Computed values

Calculations on missing O atom near the interface of amorphous Y$_2$O$_3$ with amorphous SiO$_2$ (1.7 Å deep in the a-Y$_2$O$_3$ layer measured from interface 1, bonded to 4 Y) with TASK (remark: one site in one model; not converged with the cell's size; a lower structure may be missing; the same calculation in HSE06 missed its lab check) yield a (+2/0) charge transition level above the VBM of amorphous Y$_2$O$_3$ of 3.72 eV.